HfO<sub>9</sub>Pb<sub>3</sub>Sn<sub>2</sub> (space group P4/mmm) was studied in PBEsol, where its calculated minimum direct energy gap equals 2.461 eV.
Within HSE06, cubic GaN (+2.4% [001] uniaxial strain, lateral dimensions fixed) is found to have a calculated minimum direct energy gap of 2.571 eV. Experiment gives unstrained GaN (zincblende, F-43m) a band gap of 3.3 eV (low temperature).
Within HSE06@PBE, ordered CdSe<sub>0.25</sub>Te<sub>0.75</sub> (space group Cm) (-2.4% biaxial strain parallel to (100)) is found to have a calculated minimum direct energy gap of 1.085 eV.
Within HSE06, LuO<sub>8</sub>Ta<sub>2</sub>Y (space group P2) is found to have a calculated minimum direct energy gap of 6.054 eV.
Within r²SCANh, rutile GeO<sub>2</sub> (space group P4<sub>2</sub>/mnm) (under 5 GPa pressure) is found to have a calculated minimum direct energy gap of 3.565 eV. Experimentally, GeO2 (rutile, P42/mnm) at ambient pressure has a band gap of 4.68 eV.
Within HSE06, O<sub>6</sub>SnSr<sub>2</sub>Ti (space group Pmm2) is found to have a calculated minimum direct energy gap of 4.195 eV.
Within PBEsol, GeO<sub>6</sub>Si<sub>2</sub> (space group C222) (uniaxial [100] strain of -2%) is found to have a calculated minimum direct energy gap of 4.596 eV.
PbTe (space group Fm-3m) was studied in GW (G0W0@PBE), where its calculated minimum direct energy gap equals 0.912 eV. Measurements on PbTe (Fm-3m) find a smallest direct gap of 0.32 eV (rocksalt, 300 K, direct).